Computed values

GaInO4Zn, primary knock-on oxygen atom, layered Ga/Zn-ordered phase, b < a < c, coordinated to 1 Ga + 3 In, 182 atoms, T = 0 K, direction about 3° from [010] at 43° to the closest bond, passing 0.2 Å from the O atom 3.3 Å along the path, one run at 15.7 eV recoil | r²SCAN molecular dynamics (remark: may be off, as a trajectory didn't conserve energy well) | t(E_pot,max) 104.4 fs | PKA displacement magnitude Δr at maximum E_pot 4.25 Å | minimum Ga–Ga pair separation r_min attained in the simulation box 2.92 Å | closest approach between any gallium atom and any indium atom in the cell 3.14 Å | closest approach between any gallium atom and any oxygen atom in the cell 1.74 Å | closest approach between any gallium atom and any zinc atom in the cell 2.80 Å
AlAs (space group F-43m), recoiling As atom, bonded to 4 Al, 144-atom cell at 0 K, kicked about 3° off [100], 52° from pointing at a bonded neighbour, on a line that passes 1.9 Å from the Al atom 4.3 Å ahead, one trajectory after a recoil of 13.1 eV | r²SCAN molecular dynamics | t(E_pot,max) 240.6 fs | PKA displacement magnitude Δr at maximum E_pot 3.61 Å | minimum Al–Al pair separation r_min attained in the simulation box 2.57 Å | closest approach between any aluminum atom and any arsenic atom in the cell 2.11 Å | minimum As–As pair separation r_min attained in the simulation box 2.24 Å
BN (space group No. 216), primary knock-on nitrogen atom, PKA coordinated by 4 B, 184-atom supercell, 0 K, recoil about 3° off [110] and 33° from the direction to a bonded neighbor, impact parameter 0.1 Å with the N atom 2.5 Å ahead, single trajectory, PKA energy 29.7 eV | r²SCAN molecular dynamics | t(E_pot,max) 20.8 fs | PKA displacement magnitude Δr at maximum E_pot 1.98 Å | minimum B–B pair separation r_min attained in the simulation box 1.91 Å | closest approach between any boron atom and any nitrogen atom in the cell 1.09 Å | minimum N–N pair separation r_min attained in the simulation box 1.23 Å